Computed values

[r2SCAN shifted to the HSE06 gap + spin-orbit coupling] Au3TaPo4 in P-43m: n∞ = 3.53, ε∞ = 12.4, n at 589 nm = 4.14, direct-transition absorption onset at α = 1 × 10⁴ cm⁻¹ = 1.20 eV, calculated excess of the optical onset over the energy gap = 0.42 eV, direct-transition absorption onset at α = 10 × 10⁴ cm⁻¹ = 1.55 eV
[r2SCAN shifted to the HSE06 gap] Mg3(BO3)(OH)3 in P63/m: n∞ = 1.59, ε∞ = 2.52, n at 589 nm = 1.60, birefringence in the long-wavelength limit = 0.036, birefringence Δn at 589 nm = 0.036, Abbe value = 70
[r2SCAN+rVV10 shifted to the HSE06 gap] K3PmCl6 in P21/c: n∞ = 1.62, ε∞ = 2.63, n at 589 nm = 1.64, birefringence in the long-wavelength limit = 0.006, birefringence Δn at 589 nm = 0.006, Abbe value = 43
[r2SCAN shifted to the HSE06 gap] Bi2TmO4I in P4/mmm: n∞ = 2.41, ε∞ = 5.80, n at 589 nm = 2.55, birefringence in the long-wavelength limit = 0.068, birefringence Δn at 589 nm = 0.085, direct-transition absorption onset at α = 1 × 10⁴ cm⁻¹ = 2.78 eV
[r2SCAN shifted to the HSE06 gap] Ca3Cs4F10 in I4/mmm: n∞ = 1.50, ε∞ = 2.26, n at 589 nm = 1.51, birefringence in the long-wavelength limit = 0.002, birefringence Δn at 589 nm = 0.002, Abbe value = 87
[r2SCAN+U shifted to the HSE06 gap] V2OF5 in P1: n∞ = 1.82, ε∞ = 3.33, n at 589 nm = 1.94, birefringence in the long-wavelength limit = 0.352, birefringence Δn at 589 nm = 0.473, Abbe value = 7.4
[r2SCAN shifted to the HSE06 gap] V2NbTlO8 in Pnma: n∞ = 2.18, ε∞ = 4.73, n at 589 nm = 2.28, birefringence in the long-wavelength limit = 0.029, birefringence Δn at 589 nm = 0.026, Abbe value = 16
[r2SCAN shifted to the HSE06 gap + spin-orbit coupling] SnPbLi2SeS3 in Cm: n∞ = 2.64, ε∞ = 6.94, n at 589 nm = 3.04, birefringence in the long-wavelength limit = 0.088, birefringence Δn at 589 nm = 0.244, direct-transition absorption onset at α = 1 × 10⁴ cm⁻¹ = 2.20 eV